DFT results

PBE run on ScGaAl2N4 (Cm), +2.4% biaxial strain in the (010) plane, other dimensions held (remark: without LO-TO splitting) finished: highest-frequency Γ mode without LO–TO splitting = 661 1/cm
rev-vdW-DF2 run on Zr3S2Se2Te2 (C2/m, no. 12) (remark: doubtful) finished: electronic density of states near the Fermi level (within about 0.2 eV) = 0.145 states/eV per atom
r2SCAN run on anti-Ruddlesden-Popper Ca4Sb2O (I4/mmm, no. 139), (001) in-plane biaxial strain of -3%, no out-of-plane cell relaxation finished: minimum optical phonon frequency ω_min at the Γ point (imaginary modes negative) = 71.10 1/cm
MACE-MPA-0 (machine-learned potential) run on NiFe2Co (I4/mmm) finished: E_f = 0.01 eV/atom